* orthorhombic NbVO5 (space group Pnma, orthorhombic): DFT-r2SCAN ρ 3.22 g/cm3, formation energy with respect to competing phases -36 meV per atom, cohesion energy 6.33 eV/atom
* cubic VRe (space group Pm-3m, cubic): DFT-r2SCAN ρ 14.29 g/cm3, formation energy with respect to competing phases -61 meV per atom, cohesion energy 6.46 eV/atom, D(EF) 0.43 per eV per atom
* Ca2Mg6SnP6 (space group R-3): DFT-r2SCAN enthalpy of formation -0.91 eV/atom
* tetragonal Sr3TiGeO7 (space group I4mm, tetragonal): DFT-r2SCAN cell volume per atom 12.6 A^3/atom
* Pb2In2S5 (space group Cmcm): DFT-r2SCAN ρ 6.17 g/cm3, cohesion energy 3.47 eV/atom
* monoclinic SrBiO3: DFT-HSE06 enthalpy of formation -1.79 eV/atom
* monoclinic zinc diarsenide (space group P21/c, monoclinic): DFT-r2SCAN computed EP at the smallest direct gap 1.28 eV
* trigonal SrGe3Si4 (space group P-3m1, trigonal): DFT-r2SCAN enthalpy of formation -0.16 eV/atom
* tetragonal Sc2NbVIr4Sb4 (space group I-4, tetragonal): DFT-r2SCAN K0 161 GPa
* tetragonal SrRhSi3 (space group I4mm, tetragonal): DFT-r2SCAN cell volume per atom 18.1 A^3/atom
* monoclinic SrLaTi2O5N (space group Pc, monoclinic): DFT-r2SCAN enthalpy of formation -3.21 eV/atom
* orthorhombic WO2 (space group Pnma): r²SCAN+U ρ 10.94 g/cm3; vs experimental value: WO2 (monoclinic, P21/c): density 10.8 g/cm³ (298 K)
* cubic stannous sulfide (space group P213, cubic), temperature: 300: r²SCAN+rVV10 highest principal lattice thermal conductivity (LTC) at room temperature from an r2SCAN phonon BTE calculation 0.99 W m⁻¹ K⁻¹, isotopically pure average lattice thermal conductivity at room temperature (r2SCAN, BTE) 1.00 W m⁻¹ K⁻¹, four-phonon scattering fraction for heat-carrying modes at room temperature from the Boltzmann transport equation with r2SCAN 7.8 %, phonon MFP at 50% of cumulative κL at room temperature from the Boltzmann transport equation with r2SCAN 20.4 nm, phononic thermal conductivity κph parallel to the crystallographic a axis at room temperature from the BTE at the r2SCAN level 0.99 W m⁻¹ K⁻¹, r2SCAN lattice thermal conductivity κL in the b direction at room temperature from the phonon Boltzmann equation 0.99 W m⁻¹ K⁻¹; vs experimental value: SnS (Pnma): thermal conductivity 3.03 W/(m K) (single crystal, 298 K, lattice part, before Se alloying)
* rhombohedral Ti4SiN3 (space group R-3m, rhombohedral): anisotropic Eliashberg theory in r²SCAN anisotropic Migdal–Eliashberg critical temperature Tc calculated with r²SCAN 5.0 K
* triclinic NaAlTe2 (space group P-1, triclinic): DFT-r2SCAN ρ 3.87 g/cm3, formation energy with respect to competing phases 8 meV per atom, cohesion energy 3.13 eV/atom
* Ba2Pb(TeO3)3 (space group P3): r²SCAN+rVV10 enthalpy of formation -1.78 eV/atom
* Mg9Si5 (space group P63/m): DFT-r2SCAN G 43 GPa, elastic modulus (E) 104 GPa
* (0001)-oriented rhombohedral B8AsP surface (space group R3m, rhombohedral): r²SCAN+rVV10 (remark: may be polar) surface energy 2.51 J/m²
* double perovskite La2MnTiO6: Boltzmann equation in r²SCAN+U (remark: without scattering by spins) lattice thermal conductivity anisotropy κ_max/κ_min at room temperature (r2SCAN+U, BTE) 1.37, minimum over directions of the lattice thermal conductivity κl at room temperature from Boltzmann transport using r2SCAN with a Hubbard U correction 2.82 W m⁻¹ K⁻¹, directionally averaged κL at room temperature (BTE, r2SCAN+U) 3.44 W m⁻¹ K⁻¹
* hexagonal vanadium(IV) carbide (space group P63/mmc, hexagonal): DFT-r2SCAN ρ 5.79 g/cm3, cohesion energy 6.68 eV/atom, D(EF) 0.291 per eV per atom; vs experimental value: VC (NaCl type, Fm-3m): cohesive energy 7.315 eV per atom; VC (face-centred cubic, Fm-3m): density 5.77 g/cm³
* (021)-oriented monoclinic Hg2Ga4GeSiP8 surface (space group P2, monoclinic): DFT-r2SCAN surface energy 0.73 J/m²
* tetragonal Ba6SrBi3F8 (space group P4/mmm, tetragonal): r²SCAN+rVV10 largest atom-resolved magnetic moment 0.28 μ_B, μ_0M_s 0.00 T
* CuAu-type MgIn, spin-orbit: if heavy: DFT-r2SCAN 300 K resistivity of 8-nm-wide square nanowires from r2SCAN, corrected for spin-orbit interaction where applicable 11.0 μΩ cm
* monoclinic Hf2TiNb3O9N3 (space group P21, monoclinic), gap: HSE06, wavelength: 589, thickness: 500: r²SCAN with independent particles and HSE06's gap, where absorption reaches 1 per μm absorption onset (α = 1 μm⁻¹) 3.68 eV